Calculated properties

zinc-blende GaN in F-43m, biaxial ε∥ = +1.5%, (001) plane | HSE06@PBE | calculated minimum direct band gap: 2.556 eV; vs lab value: unstrained GaN (zincblende, F-43m): band gap 3.3 eV (0 K, direct)